DFT results

Crystal	Space group	Theory	Mean nearest-neighbour (NN) distance of tin for a coordination number of 5 [Å]
AsGePSn	Cm, #8	DFT-PBEsol	2.726